First-principles data

We ran r2SCAN on HSE06 geometries on the V_Ga-As_Ga associate in GaAs (charge 0, spin 1/2, about C1 symmetry, nucleus: As with 4 Ga at 2.46 to 2.48 Å, 4.06 Å from the atom with the most spin) (remark: probably depends on the cell's size; the isotropic part lacks core polarization; in a test radical the isotropic part was over 25% off the all-electron value) and found that its ⁷⁵As isotropic hyperfine coupling constant a_iso is 20.0 MHz and its ⁷⁵As anisotropic hyperfine constant b (A∥ = a + 2b) is 17.3 MHz.
When the entrance-channel complex of the gas-phase Si(OCH3)3(CH2CH2CH3) + SiCl(OSiH3)3 → SiCl(OCH3)2(CH2CH2CH3) + Si(OCH3)(OSiH3)3 reaction (singlet; second reactant: a molecular model of a chloride; surface modeled: silica) is calculated with r2SCAN-D4//ωB97X-D3(BJ) (remark: not checked against measurements), the H(298 K) − ΣH(free reactants, 298 K) is -34.4 kJ mol⁻¹.
We ran r2SCAN on r2SCAN+rVV10 geometries on the reaction Si-O + H2 → Si-H + H-O of one molecule with one Si-O bond in amorphous phase of MgSiO3 (at one 1.68 Å bond picked as typical, with the attacked Si bonded to 4 O, and the leaving O to 2 Si and 1 Mg at angles of 90° and 154° to the bond) (remark: the same calculation in r2SCAN+rVV10 missed its lab check on reaction energies; a learned potential made the glass; other bonds change too; the search is unsure in glasses with a metal) and found that its Δ_rE relative to the infinitely separated molecule and glass, negative if exoergic is 1.72 eV.
When the aqueous cleavage of the Si-N bond of SiCl(OH)2-NHSiH3 (a cluster model of nitride with leftover Cl) by F⁻ (3 further explicit waters, etchant at 1 mol/L, associative path) is calculated with ωB97M-V/C-PCM//B3LYP-D4 (remark: this method missed its lab check), the Gibbs free energy at 25 °C of adduct intermediate Int1 referenced to the infinitely separated reactants is -26.5 kJ mol⁻¹, the ΔG(separated reactants → TS2) at 25 °C (H transfer) is 53.3 kJ mol⁻¹, the ΔG(separated reactants → adduct Int2) at 25 °C is 43.5 kJ mol⁻¹ and the free energy at 25 °C of the third activated complex (cleavage of the Si-N bond) with the separated reactants taken as zero is 51.1 kJ mol⁻¹.
We ran r2SCAN on r2SCAN+rVV10 geometries on HfS2, P-3m1 phase, with 5.56% of S replaced by Br (1.7 × 10^21 cm^-3) (bulk layered crystal, periodic array of neutral dopants, at the undoped r2SCAN+rVV10 lattice, no spin-orbit coupling) (remark: not checked against measurements) and found that its cell volume times rms matrix element of the dopant potential between conduction states separated by 0.76 Å⁻¹ and lying 0.17 eV from the band edge is 21 eV Å³.
We ran HSE06 hybrid DFT on an O₂Si≡Si• centre near the SiO2/Si(110) interface (1.4 Å into the amorphous SiO2 from interface 1, total charge 0, reaction: Si• + NH3 → Si-NH2 + H) (remark: one path at one site in one model; the bonds that change differ from those named; the released atom ends up bonded, not free; only one step of a longer route, starting from an intermediate; not checked against measurements) and found that its reverse activation energy is 0.50 eV.
We ran r2SCAN meta-GGA on interstitial hydrogen close to the interface of o-Hf0.5Zr0.5O2(100) with amorphous Al2O3 (3.5 Å into the amorphous Al2O3 from interface 1, bonded to 1 O at charge +1, bonded to 2 Al at charge -1, Fermi level at the VBM of orthorhombic Hf0.5Zr0.5O2, against H2 molecules) (remark: one site in one model; not checked against measurements) and found that its E_form(q = 0) is 2.40 eV and its E_form(q = -1) is 4.23 eV.
When the Si3H8* → SiH3SiH2* + SiH3* step on a mixed Co/Si-terminated CoSi(100) slab carrying 1.3 co-adsorbed iPr-amd per nm² (1.56 nm² cell, iPr-amd: N,N'-diisopropylacetamidinate) is calculated with harmonic transition-state theory on rev-vdW-DF2 (remark: this method missed its lab check on clean surfaces' barriers), the log10 of the reverse rate coefficient in s⁻¹ per surface site at 300 °C, for unit coverages of the reacting species is 2.1 and the log₁₀ of the reaction probability per gas-surface collision at 300 °C, without blocking by the layer is 0.0.
We ran r2SCAN meta-GGA on the Si_Al-N_O associate in θ-Al2O3 (charge 0, at a 4-fold site of O, Cs symmetry, local vibrational mode: the only one, shared by the defect's N and Si) (remark: its lab check passed, but had no case like this) and found that its harmonic wavenumber ν̃ is 1030 cm^-1, its wavenumber ν̃ in the harmonic approximation (Si-30 replacing Si-28 on the defect's Si site) is 1022 cm^-1 and its ν̃_harm (¹⁴N → ¹⁵N at the defect's N) is 1009 cm^-1.
We ran B2GP-PLYP-D3(BJ)//ωB97X-D3(BJ) on the gas-phase dissociative ionization e⁻ + CoCp(CO)(thf) → Co(CO)(thf) + Cp⁺ + 2 e⁻ (thf: tetrahydrofuran) (remark: not checked against measurements; a ground state's spin is unsure; spin-contaminated; an electronic state is unsure) and found that its 0 K thermochemical threshold energy is 11.11 eV.
When an O atom (bonded to 1 In, 1 Ga and 1 Zn; 3.00 Å from the defect) at an O vacancy holding one H (charge +1; as H on metal; the missing O was bonded to 1 In, 1 Ga and 2 Zn; nearest metals Ga at 1.8 Å, Zn at 2.0 Å, In at 2.5 Å, Zn at 2.6 Å and Ga at 3.2 Å) in amorphous mixed oxide of indium, gallium and zinc in the atomic proportions 1:1:4 is calculated with LAK on r2SCAN geometries (remark: such values missed their lab check; a learned potential made the glass; the sign means little, as η is near 1), the NQCC C_Q for ¹⁷O is 4.22 MHz.
When the H_i-Sc_Mg associate in MgO (charge 0, atom: Mg with 1 H at 1.82 Å and 6 O at 2.08 to 2.28 Å, 1.8 Å from the defect) is calculated with PBEsol ΔSCF on r2SCAN geometries (remark: such values missed their lab check, which had only other elements; the frozen core may make Mg's shifts 10 to 20% too large), the ΔE_B(Mg 2p) relative to the perfect crystal is 0.18 eV.
When S on Si's site next to Te on Si's site in diamond cubic Si (Fd-3m) (net spin 1 μB at charge +1 and 0 μB at charge 0) is calculated with HSE06 hybrid DFT (remark: depends on the cell's size; such values missed their lab check), the emission bandwidth at 0 K for electron capture by a center of charge +1 is 0.03 eV and the photoluminescence linewidth at 0 K for recombination of a valence-band hole with the defect in charge state 0 is 0.04 eV.
When Ag_Ni in a-Ni50Ta50 (mean over sites) is calculated with PBEsol on r2SCAN geometries (remark: the same calculation in r2SCAN missed its lab check; a learned potential made the glass; only 2 sites gave a value; sites were chosen for an easy hop of the host's atom), the vacancy-mechanism activation energy referenced to Ni self-diffusion, ΔE_m − E_b with E_b positive for attraction is -0.27 eV.
When the point defect Sc_Hf in monoclinic HfO2 (charge +1, spin 1, about C1 symmetry, nucleus: O with 1 Sc at 2.16 Å and 2 Hf at 2.16 to 2.23 Å, with the most spin) is calculated with DD-PBE0 on HSE06 geometries (remark: a lower, rearranged state exists), the isotropic hyperfine parameter a for ¹⁷O is -21.1 MHz, the anisotropic ¹⁷O hyperfine coupling constant b (A∥ = a + 2b) is -59.9 MHz, the electric quadrupole interaction constant eQV_zz/h of O-17 is -14.2 MHz and the site spin magnetisation (Voronoi-cell integration) is 0.805 electrons.
When the etch step SF6(g) → 2 F (each on 2 Ni) + SF4 (on 2 Ni), where the SF4 is held only through its F, with no bond from its S to the surface (SF6 breaking its S-F bond) on clean Ni(100) slab (0.96 nm² cell) is calculated with r2SCAN+rVV10, the zero-point correction to the activation barrier from the adsorbed state is -0.13 eV, the zero-point energy correction to the transition-state energy, relative to the separated reactants is -0.13 eV, the zero-point energy change upon adsorption prior to reaction is 0 eV and the ZPE(product) − ZPE(separated reactants) is -0.16 eV.
We ran r2SCAN on HSE06 geometries on the point defect Os_Ga in GaN (charge 0, spin 1/2, about Cs symmetry, nucleus: N with 3 Ga at 1.93 to 1.96 Å and 1 Os at 1.98 Å, 1.98 Å from the atom with the most spin) and found that its ¹⁴N nuclear quadrupole coupling constant is -0.77 MHz and its site spin magnetisation (Voronoi-cell integration) is 0.042 electrons.
We ran r2SCAN meta-GGA on the point defect V_O in hexagonal GeO2 (net spin 0 μB at charge +2 and 1 μB at charge +1) (remark: one charge is never the lowest (negative U); this method missed its lab check) and found that its (+/2+) thermodynamic transition level above the valence band edge is 2.25 eV and its (+/2+) thermodynamic transition level below the conduction band edge is 1.97 eV.
When Ga-doped wurtzite CdSe (P6₃mc) with Ga on 2.78% of the Cd sites (4.9×10²⁰ cm⁻³) (periodic array of neutral dopants, at the undoped r2SCAN+rVV10 lattice, no spin-orbit coupling) is calculated with TASK on r2SCAN geometries (remark: not checked against measurements; the mass is rough, as the band is strongly mixed), the band velocity at the Fermi surface normalized to the undoped band's (corrected for the dopant array's band folding) is 0.90.
When the point defect Ta_i in ordered Ga0.25Al0.75P (P-43m) (an ordered alloy) is calculated with HSE06 hybrid DFT (remark: a lower state may be missing; spin-orbit coupling matters here, and is left out; less sure for a partly filled d or f shell; a charge may not be stable; this method missed its lab check), the (-/0) thermodynamic transition level above the valence band edge is 2.31 eV and the (-/0) thermodynamic transition level below the conduction band edge is 0.00 eV.
We ran RPBE on Nb at the (10-13)[1-210] symmetric tilt grain boundary of hcp Ru (one solute atom per 0.67 nm²) (remark: only its sign in r2SCAN was checked against measurements) and found that its Rice-Wang strengthening energy per solute atom (positive = strengthening, negative = embrittling), solute in its most stable site on either fracture surface is 0.15 eV.
When SiHCl2(ads) → SiHCl(ads) + Cl(ads) on the Rh(100) surface is calculated with harmonic transition-state theory on RPBE//rev-vdW-DF2 (remark: further bonds break past the saddle), the log10(k_f/s⁻¹) at 200 °C is 12.0, the log10(k_f/s⁻¹) at 300 °C is 12.1, the log10(k_f/s⁻¹) at 400 °C is 12.1 and the log10 of the reverse rate coefficient in s⁻¹ per surface site at 300 °C, for unit coverages of the reacting species is 6.5.
When the bond-breaking step CH3CH2I* → C2H5* + I* on iodine-precovered molybdenum (110), 5.3 I nm⁻² (1.12 nm² cell) is calculated with r2SCAN+rVV10//rev-vdW-DF2 (remark: the same calculation in rev-vdW-DF2 missed its lab check on clean surfaces' barriers), the energy barrier for the surface reaction from the adsorbed initial state is 0.73 eV and the difference in gas-referenced transition-state energy between the covered and clean surfaces (covered − clean) is 1.14 eV.
When Ti substituting for Al at the coincidence interface of Al3Sc(111) with Ti(0001) (one solute atom per 0.87 nm², matched at 1:4 surface cells, rotated by 0°, Ti strained by -1.6% and -1.6%) is calculated with RPBE (remark: not checked against measurements; an idealized interface, with no sites tried inside the Ti), the ΔE_seg for the lowest-energy segregation site, bulk Al3Sc substitutional reference (negative = attractive) is -0.01 eV.